DFT results

Task: estimate the RPBE//rev-vdW-DF2 result for the reaction Ta(N(CH3)2)5(NH2)* → Ta(N(CH3)2)5(NH)* + H* on N-terminated ε-TaN(10-11) (remark: this method puts whole depositions too far uphill).
Answer: reaction energy with each species adsorbed separately -1.20 eV